DFT results

crystal  symmetry  theory  result
In5PtZr  P4/mmm  r²SCAN+SOC  cell volume per atom 22.2 A^3/atom
LaKTe2  R3m  MS2  calculated E_g (direct) 2.369 eV